Calculated properties

Si<sub>3</sub>N<sub>4</sub> (amorphous, 4.3 NH<sub>2</sub> + 4.3 NH per nm²), surface N atom (bonded to 2 H and Si, and to Zr of the adsorbate; donating 2 H bonds to N; 0.8 Å below the adsorbate-free surface's top heavy atom) beside intact adsorbed ZrCp(NMe2)3, θ = 0.86 nm⁻² by r²SCAN+rVV10 (remark: one small patch, and a learned potential made the glass; the surface is metastable, as it has a lower form; partly dissociated, with a bond stretched by over 18%; a bond of the surface opens) => min. N-H bond distance 1.02 Å, length of the longest nitrogen–hydrogen bond 1.04 Å, N-Si bond distance 1.77 Å, surface–adsorbate N–Zr bond length 2.39 Å, shortest donated H···N hydrogen-bond length 1.77 Å